Simulation summary

Calculations on Y2Al2C3 (space group R-3m, #166) (temperature: 600, bands: hse06, doping: 20) with Boltzmann transport at a constant relaxation time (r²SCAN's bands fitted to HSE06's, with spin-orbit coupling) yield a p-type Seebeck coefficient S (CRTA, p = 10²⁰ cm⁻³, T = 600 K) of 272 μV K⁻¹, a hole m*_cond at p = 10²⁰ cm⁻³ and 600 K of 0.97 m₀, a complexity factor N_v*K* at a hole doping level of 10²⁰ cm⁻³ and T = 600 K of 3.5, a peak thermoelectric power factor (PF) for holes at 600 K with a constant relaxation time of 10 fs of 56.0 μW/(cm K²), a p-type PF_max (best axis, 600 K, τ = 10 fs) of 71.4 μW/(cm K²) and a best-to-worst-axis S²σ ratio at 600 K, at the hole concentration that maximizes the best-axis S²σ of 2.6.